| crystal | symmetry | system | functional | remark | result |
|---|---|---|---|---|---|
| Heusler HfPd2Sn | Fm-3m | - | HISS | - | electronic density of states near the Fermi level (within about 0.2 eV) 0.269 states/eV per atom; average band velocity magnitude at E_F 6.903 10⁵ m/s |
| Ir1 Se1 Sn1(100) surface | P2_1/c | 11.8 Å thin film | hybrid DFT (HSE06) | doubtful: it includes the strain energy of another functional's geometry | surface energy σ 1.2 J/m² |
| Bi1 Ge1 Na1 Te3(11-20) surface | P3m1 | 10.8 Å thin film | DFT (r2SCAN) | - | VBM depth below vacuum 4.8 eV |
| Ag6 Ca1 In6 | C2/m | - | r2SCAN+rVV10 | - | electronic density of states near the Fermi level (within about 0.4 eV) 0.306 states/eV per atom |
| Cd3 Mg3 S2 Se4 | Cm | neutral sulfur on the selenium site (site 2 of 4), 36 atoms/cell | hybrid DFT (HSE06) | - | calculated widest gap in the density of states around E_F 2.691 eV; calculated E_LUMO − E_HOMO 2.691 eV |
| B4 Nb1 Ti2(010) surface | Immm | 8.1 Å thin film | hybrid DFT (HSE06) | - | calculated VBM–CBM gap 0.0 eV |
| FeCoNi3Pt3 | C2/m | - | DFT (r2SCAN) | - | electronic density of states near the Fermi level (within about 0.4 eV) 0.740 states/eV per atom; spin polarization P close to the Fermi level -64.33 %; G_H 104.6 GPa; Young's modulus E in the Hill approximation 271.4 GPa; largest local spin magnetic moment μ_spin 3.419 μ_B; Poisson's ratio from the Hill-averaged bulk and shear moduli 0.297 |
| Fe1 Ti4 Zn1 | P4/mmm | - | DFT (PBEsol) | - | a-axis lattice constant 2.935 Å; c-axis length 10.22 Å; density ρ 5.896 g cm⁻³; mean nearest-neighbour distance 2.640 Å; minimum nearest-neighbour distance 2.535 Å |
| Mn2FeAl3 | P4/mmm | - | hybrid DFT (HSE06) | - | electronic density of states near the Fermi level (within about 0.2 eV) 0.288 states/eV per atom; spin polarization P close to the Fermi level -28.14 %; largest local spin magnetic moment μ_spin 3.499 μ_B |
| Al2 Co2 Ni2 Ta1 Ti1 | Cm | - | DFT (r2SCAN) | - | electronic density of states near the Fermi level (within about 0.4 eV) 0.617 states/eV per atom |
| Cs3FeBr5 | I4/mcm | - | B3LYP | - | calculated widest gap in the density of states around E_F 3.377 eV; calculated E_LUMO − E_HOMO 3.377 eV; largest local spin magnetic moment μ_spin 3.542 μ_B |
| Ca2 In3 | Fdd2 | lead atom occupying an indium lattice site (site 1 of 2), 1 in every 18 substituted | vdW-DF-cx | doubtful: it includes the strain energy of another functional's geometry | ΔE_sub 0.0 eV |
| Mn1 Sn1 Te4 Tl2(100) surface | I-42m | 12.6 Å thin film | PBEsol+DMFT | not the ground state | largest persistent d-electron local moment in the paramagnet 4.815 μ_B; highest instantaneous on-site magnetic moment of the d electrons 4.835 μ_B |
| Ta8Ir | I4/mmm | neutral Ir-on-Ta antisite (14-fold site), 27-atom cell | hybrid DFT (HSE06) | - | electronic density of states near the Fermi level (within about 0.4 eV) 0.670 states/eV per atom |
| Fe7 Si1 | I4/mmm | - | PET-OMat-S (machine-learned potential) | without LO-TO splitting | highest Γ-point phonon frequency 338 cm-1 |
| C1 Hf1 N1 Zr1 | P3m1 | neutral zirconium on the hafnium site (site 1 of 3), 36 atoms/cell | DFT (PBEsol) | - | electronic density of states near the Fermi level (within about 0.4 eV) 0.232 states/eV per atom |
| Mg2 Rh3 W1 | P4/mmm | lead atom occupying a magnesium lattice site, 1 in every 8 substituted | DFT (r2SCAN) | - | a-axis lattice constant 2.921 Å; c-axis length 10.53 Å; mean distance between the dopant and its 12 nearest neighbours 2.814 Å; volume change per atom 1.951 % |
| Sr4AsP3F4 | Cm | - | DFT (r2SCAN) | - | electronic density of states near the Fermi level (within about 0.4 eV) 0.150 states/eV per atom; excess enthalpy over a mechanical mixture of Cmcm SrAsF and Cmcm SrPF 2.503 meV per atom |
| titanium(IV) oxide-II(110) surface | - | 3.5 Å thin film | hybrid DFT (HSE06) | - | mean nearest-neighbour distance 1.776 Å; film thickness (nucleus to nucleus) 2.451 Å; minimum nearest-neighbour distance 1.721 Å |
| La1 Ni4 Zn2(101) surface | I4/mmm | 11.7 Å thin film | DFT (r2SCAN) | - | electronic density of states near the Fermi level (within about 0.2 eV) 0.635 states/eV per atom |
| Pd5 Se4 | P2_1/c | - | DFT (r2SCAN) | - | lowest zone-center optical phonon frequency (negative if imaginary) 44.22 cm-1 |
| Al4 Co1 Ir2 Ru5 Ti4 | I4mm | small pair separation | DFT (r2SCAN) | - | electronic density of states near the Fermi level (within about 0.4 eV) 0.249 states/eV per atom; pair interaction energy (negative = attractive) 0.217 eV |
| Bi1 Ga1 In6 | P4/mmm | magnesium atom occupying an indium lattice site (next to 4 Ga and 8 In), 1 in every 24 substituted | DFT (PBEsol) | - | electronic density of states near the Fermi level (within about 0.4 eV) 0.435 states/eV per atom |
| Cd2 Mg1 O8 Zn5 | Pm | neutral cadmium on the zinc site (site 5 of 5), vs. pure elements, 32 atoms/cell | optPBE-vdW | doubtful: it includes the strain energy of another functional's geometry | formation energy E_f 1.3 eV |
| Au1 Ba1 Mg1 Zn1(11-20) surface | R3m | 7.0 Å thin film | hybrid DFT (HSE06) | doubtful | electronic density of states near the Fermi level (within about 0.2 eV) 0.467 states/eV per atom |
| Be1 Cd2 Mg3 Se6 | P1 | - | DFT (PBEsol) | - | hole effective mass (harmonic mean over directions) 0.454 m_e; excess enthalpy over a mechanical mixture of Cc Be2CdSe3 and Cc Mg2CdSe3 13.43 meV per atom |
| Sc2CrSbO8 | Cmmm | neutral Li interstitial, 24-atom cell, from the pure elements | DFT (PBEsol) | - | formation energy E_f -2.8 eV |
| Ge1 Hf2 Ni1 Si1 | C2/m | - | DFT (PBEsol) | - | electronic density of states near the Fermi level (within about 0.2 eV) 0.526 states/eV per atom; G_H 85.21 GPa; Young's modulus E in the Hill approximation 218.8 GPa; Poisson's ratio from the Hill-averaged bulk and shear moduli 0.284; polycrystalline longitudinal elastic wave velocity v_l 5.077 km/s; transverse sound velocity v_t of the polycrystalline aggregate 2.788 km/s |
| Ga1 In3 Te4 | R-3m | - | PET-MAD-S 1.6 (machine-learned potential) | - | G_H 18.01 GPa; Young's modulus E in the Hill approximation 46.82 GPa; C11 61.73 GPa; C12 24.65 GPa; C13 29.76 GPa; C33 59.44 GPa |
| Co7 Mn3 Pt2 | Pm | nickel atom occupying a cobalt lattice site (site 2 of 4), 1 in every 14 substituted | DFT (PBEsol) | doubtful | electronic density of states near the Fermi level (within about 0.4 eV) 1.328 states/eV per atom; spin polarization P close to the Fermi level 50.37 %; total spin magnetic moment of the cell 5.752 μ_B; largest local spin magnetic moment μ_spin 2.848 μ_B |
| Ba1 La1 Sb1 | I4/mmm | tin atom occupying an antimony lattice site, 1 in every 10 substituted | DFT (r2SCAN) | - | electronic density of states near the Fermi level (within about 0.4 eV) 1.000 states/eV per atom |
| Ag1 Al1 Cd2 Se4(100) surface | I-42m | 9.0 Å thin film | hybrid DFT (HSE06) | - | electron affinity χ 4.5 eV |